DFT results

* Ca2BiSb2 in Immm, (100) plane strained biaxially by +2.4%: rev-vdW-DF2 average volume per atom 31.9 Å³/atom